According to harmonic transition-state theory on RPBE//rev-vdW-DF2, the elementary step *Si3H8 → *SiH3SiH2SiH2 + *H on tetragonal-phase MoSi2(110) with mixed Mo/Si termination (remark: a bond is so stretched that an adsorbate may be little more than its pieces; it probably has a faster way to split) has a log10 k_b (s⁻¹ per site, unit coverages) at 300 °C of 4.2.